Simulation summary

Compound & Space group & Functional & Average Na Bader charge [e] & Average Ba Bader charge [e] & Average Yb Bader charge [e] & Average Bi Bader charge [e] & Average Sb Bader charge [e] \\
\hline
Na3Ba2YbBiSb2 & Amm2 & r²SCAN+rVV10 & 0.77 & 1.22 & 1.32 & -2.06 & -2.00 \\